We ran DFT-HSE06 on Ni2SiO4 [Fd-3m] ((110) in-plane biaxial strain of -1.6%) and found that its net spin moment is 0.57 μB per atom.
We ran DFT-PBEsol on BaCaAg4S4 [C2/m] and found that its ΔE_f is -0.89 eV/atom.
We ran DFT-HSE06 on Lu2AsTe [R-3m] and found that its average DOS within approximately ±0.2 eV of the Fermi level is 0.305 states/eV per atom and its Fermi-surface average of v_F is 7.363 10⁵ m/s.
When Ge2SiC [P3m1] is calculated with DFT-HSE06, the V/N is 16.4 Å3/atom.
When NbZrC [P3m1] is calculated with DFT-HSE06, the calculated E_g is 0.00 eV.
When CsLiZnSe2 [I-4m2] is calculated with r2SCAN+D3(BJ), the V/N is 25.3 Å3/atom.
We ran DFT-HSE06 on RbBrF2 [R-3m] and found that its calculated smallest valence-to-conduction band gap at the same k-point is 4.705 eV.
When K2NaAuF6 [Fm-3m] is calculated with DFT-HSE06 (remark: doubtful: a missing or small moment may come from starting with too little spin, or none), the calculated E_g is 0.00 eV.
When Bi3GaO [Pm-3m] is calculated with DFT-PBEsol, the V/N is 23.8 Å3/atom.
We ran AM05 on HfPtAl [P63/mmc] (at the lattice parameters of TiPtAl) and found that its average DOS within approximately ±0.2 eV of the Fermi level is 0.474 states/eV per atom.
We ran DFT-HSE06 on SnGe [P3m1] (under 1.5 GPa pressure) and found that its average DOS within approximately ±0.2 eV of the Fermi level is 0.070 states/eV per atom.
We ran DFT-PBEsol on ZrHfAg [P4/nmm] and found that its average DOS within approximately ±0.2 eV of the Fermi level is 0.947 states/eV per atom, its G_VRH is 43.96 GPa, its Young's modulus (Voigt–Reuss–Hill average) is 116.3 GPa, its elastic stiffness constant C11 is 167.4 GPa, its elastic stiffness constant C12 is 63.30 GPa and its elastic stiffness constant C13 is 94.37 GPa.
We ran r2SCAN+SOC on La2ZnAgGe2 [P-6m2] and found that its ΔE_f is -0.71 eV/atom.
We ran DFT-PBEsol on luzonite-type InGa3N4 and found that its bulk modulus is 171 GPa.
We ran MACE-MPA-0 (machine-learned potential) on Rh2CuSi [P4/mmm] and found that its bulk modulus is 205 GPa.
When Al3BN2P2 [P-4m2] is calculated with DFT (LDA) (remark: without LO-TO splitting), the highest-frequency Γ mode without LO–TO splitting is 734 cm-1.